Calculated properties

CaNi2TeO6 [R3]; r2SCAN+U; NN Te–O separation: 1.94 Å; NN Ni–O separation: 2.01 Å; NN Ca–O separation: 2.23 Å
Sr5P8 [C2/m]; r2SCAN+rVV10; shortest P–P distance: 2.17 Å; NN Sr–P separation: 3.00 Å
Ag2BiO3 [Pnn2]; DFT (r2SCAN); NN Bi–O separation: 2.09 Å; NN Ag–O separation: 2.12 Å
europium hydride bromide [P4/nmm]; DFT (r2SCAN); NN Eu–H separation: 2.46 Å; NN Eu–Br separation: 3.15 Å
CdZnSeS [P3m1]; DFT (r2SCAN); NN Zn–S separation: 2.33 Å; NN Zn–Se separation: 2.48 Å; NN Cd–S separation: 2.53 Å
RbMoO(PO4)Cl [P4/nmm]; r2SCAN+U; NN P–O separation: 1.54 Å; NN Mo–O separation: 1.66 Å; NN Mo–Cl separation: 2.62 Å; NN Rb–O separation: 3.09 Å
Sr4Ru2O9 [P321]; DFT (r2SCAN); NN Ru–O separation: 1.85 Å; NN Sr–O separation: 2.45 Å
Na3Fe(CO3)(PO4) [P21/m]; r2SCAN+U; NN C–O separation: 1.28 Å; NN P–O separation: 1.53 Å; NN Fe–O separation: 2.07 Å; NN Na–O separation: 2.30 Å